crystal  space group  system  method  remark  result
WHf2SiO8  P3m1  -  rev-vdW-DF2  -  density of states within about 0.4 eV of the Fermi level 0.393 states/eV per atom
BN (boron nitride)  P6_3/mmc  +2.4% (0001) biaxial strain  rVV10  -  energy relative to the unstrained cell 32.46 meV/atom; mean in-plane stress, positive in tension 22.30 GPa
Zn3In2GeO8  Cm  -  SevenNet-0 (machine-learned potential)  -  volume 12.3 Å³/atom
Ga2AlAs2P  I-4m2  -  PBEsol+D3(BJ)  -  formation energy -0.31 eV/atom
GeSi2O6  C222  at p = 6 GPa  SevenNet-0 (machine-learned potential)  -  volume 14.2 Å³/atom
hcp metallic lithium  P6_3/mmc  -  PET-OMAD-S (machine-learned potential)  without LO-TO splitting  highest zone-center phonon frequency 326 cm-1
ZnHF  F-43m  -  HSE06@PBE  -  calculated smallest direct gap 3.291 eV
TiNb5W2C4  Pm  uniaxial strain ∥ [001]: +0.8%  PET-MAD-S 1.6 (machine-learned potential)  -  volume 13.5 Å³/atom